* Tl4InAs3 [Pc]: r²SCAN+rVV10 energy of formation -0.01 eV per atom
* γ-tantalum oxynitride: PBE net moment 0.00 μB per atom
* Al2TeO6 [P-31m]: r2SCAN density 5.53 g/cm³, cohesive energy 5.23 eV/atom
* NaNb(AsO4)2 [C2/m]: r²SCAN+rVV10 energy of formation -1.91 eV per atom
* EuHg3 [P63/mmc]: r2SCAN largest atomic moment 6.89 μB, magnetisation 0.00 T, size of the spin polarisation at Fermi level 0.0 %, lead of parallel spins over the best other order -11 meV per magnetic atom
* BiIrTe [Pmn21]: r2SCAN energy of formation -0.28 eV per atom
* KAg2F7 [C2]: PBEsol volume 16.4 Å³ per atom
* Cs2SnI2Br4 [I4/mmm]: HSEsol volume 38.2 Å³ per atom